First-principles data

When a single Cu adatom on Cu(100) with Ir in a quarter of its top layer is calculated with transition-state theory on r²SCAN+rVV10 (remark: not checked against measurements; the adatom is partly embedded, or the surface buckles under it; probably depends on the cell's size; the added element's arrangement is assumed; the prefactor is assumed, and may be tenfold off), the single-path rate of place exchange between adatom and surface atom at 25 °C is 0.24 s⁻¹, the single-path rate of place exchange between adatom and surface atom at 100 °C is 110 s⁻¹, the single-path rate of place exchange between adatom and surface atom at 250 °C is 120000 s⁻¹ and the single-path rate of place exchange between adatom and surface atom at 400 °C is 5.5e+06 s⁻¹. When a single Mo adatom on Mg-substituted Ta(110) (Mg in 1/4 of the top layer) is calculated with transition-state theory on r²SCAN+rVV10 (remark: not checked against measurements; the search for paths was incomplete; the adatom is metastable, as it's lower once it enters or rearranges the surface; a saddle lies slightly off the traced path; the added element's arrangement is assumed; the prefactor is assumed, and may be tenfold off), the single-path rate of place exchange between adatom and surface atom at 25 °C is 0.25 s⁻¹, the single-path rate of place exchange between adatom and surface atom at 100 °C is 130 s⁻¹, the single-path rate of place exchange between adatom and surface atom at 250 °C is 170000 s⁻¹ and the single-path rate of place exchange between adatom and surface atom at 400 °C is 8.7e+06 s⁻¹. When an isolated Ir adatom on W(211) is calculated with transition-state theory on PBEsol (remark: the same calculation in r2SCAN+rVV10 missed its lab check on barriers; the search for paths was incomplete; a saddle lies slightly off the traced path; the prefactor is assumed, and may be tenfold off), the single-path rate of place exchange between adatom and surface atom at 25 °C is 1e-18 s⁻¹, the single-path rate of place exchange between adatom and surface atom at 100 °C is 1.2e-12 s⁻¹, the single-path rate of place exchange between adatom and surface atom at 250 °C is 9.8e-06 s⁻¹ and the single-path rate of place exchange between adatom and surface atom at 400 °C is 0.067 s⁻¹. When one Mo ad-atom on Mo(110) covered by 1.0 ML of pseudomorphic Ru is calculated with transition-state theory on RPBE (remark: not checked against measurements; the added element's arrangement is assumed; the prefactor is assumed, and may be tenfold off), the single-path rate of place exchange between adatom and surface atom at 25 °C is 200 s⁻¹, the single-path rate of place exchange between adatom and surface atom at 100 °C is 32000 s⁻¹, the single-path rate of place exchange between adatom and surface atom at 250 °C is 1.1e+07 s⁻¹ and the single-path rate of place exchange between adatom and surface atom at 400 °C is 3.1e+08 s⁻¹.